Computed values

crystal & symmetry & case & theory & remark & result \\
\hline
LaPt2GaAl & I-4m2 & - & r²SCAN & - & field gradient Vzz (Pt) -9.22 ×10²¹ V/m²; field gradient's asymmetry (Pt) 0.19 \\
rhombohedral LaAlO3 & R-3c & vacancy of O next to interstitial H & PBE0 & - & binding energy (positive if they attract) (v_O(+2) + H_i(+1) → v_O–H_i(+3)) -0.13 eV \\
film of MoN on O-terminated diamond(111) & - & - & r²SCAN & - & interface energy -3.20 J/m² \\
MnRhGe & P6$_3$/mmc, #194 & - & r2SCAN with spin–orbit coupling & - & magnetic anisotropy constant 1.83 MJ/m³; magnetic anisotropy energy 0.49 meV per magnetic atom \\
CuZn(110) on SiO2(111) (α-cristobalite structure) & - & - & r2SCAN+rVV10 & this method failed a lab check: a work of adhesion's change between two substrates & work of separation 0.22 J/m²; work of adhesion (at most twice the metal's surface energy) 0.22 J/m²; contact angle 150 degrees \\
CeH2CP2O6 & C2/m, no. 12 & for T = 600 K & r2SCAN+U & - & frequency below which heat is carried (90%) 480 cm-1 \\
Cu$_2$Te$_2$Se$_5$ & C2/m, #12 & - & r2SCAN with spin–orbit coupling & The undoped crystal's own electrons and holes change the coefficient by 10 μV/K or more up to 10²¹ per cm³ at 300 K, up to 10²¹ at 600 K and up to 10²¹ at 900 K, and the second set's often at heavier doping and lower temperature too. Those values hang on the overlap, and on giving electrons and holes the same relaxation time. r2SCAN can close a real gap & undoped Seebeck coefficient (third, 300 K) 2 μV/K; undoped Seebeck coefficient (third, 600 K) 3 μV/K; undoped Seebeck coefficient (third, 900 K) 8 μV/K \\
YbAgAuSi2 & I-4m2 & 197Au Mössbauer spectrum & r²SCAN & - & quadrupole splitting (Au) -0.77 mm/s; field gradient Vzz (Au) -7.28 ×10²¹ V/m²; field gradient's asymmetry (Au) 0.00 \\
Ni0.625Zn0.375O & Fm-3m & random alloy & r2SCAN+U & - & net spin moment 0.00 μB/atom \\
WPt$_6$Au & P4/mmm, #123 & Au-197 Moessbauer spectrometry & r²SCAN & - & quadrupole splitting (Au) 0.83 mm/s; field gradient Vzz (Au) 7.78 ×10²¹ V/m²; field gradient's asymmetry (Au) 0.00 \\
Ti$_2$IrCu & P4/mmm, #123 & - & r²SCAN & - & quadrupole coupling size (Ir) 117 MHz; highest NQR line (Ir) 58.5 MHz \\
CsAu(NH$_3$) & C2/c, #15 & - & r²SCAN & - & quadrupole coupling size (Au) 223 MHz; highest NQR line (Au) 119 MHz \\